DFT results

Calculations on orthorhombic Al3Ni5 in Cmmm with r²SCAN yield a d_max from Ni to its first coordination shell of 2.950 Å. With LDA, we obtain for SnSiGe2 in Pmm2 (-0.8% uniaxial strain along [100]) a volume per atom of 24.1 Å^3/atom. Calculations on monoclinic InAl7O12 in Pm with SevenNet-0 (machine-learned potential) (remark: without LO-TO splitting) yield a maximum zone-center phonon frequency (no LO-TO splitting) of 846 cm-1. With OFR2, we obtain for B3PAsSb in Imm2 a volume per atom of 14.4 Å^3/atom.